Simulation summary

Calculations on TaNbO5 (space group I4mm) with DFT (PBEsol) (remark: without LO-TO splitting) yield a maximum zone-center phonon frequency (no LO-TO splitting) of 1023 cm-1.
With SevenNet-l3i5 (machine-learned potential), we obtain for BaBiO2Br (space group I4mm) a ΔEf of -1.88 eV atom⁻¹.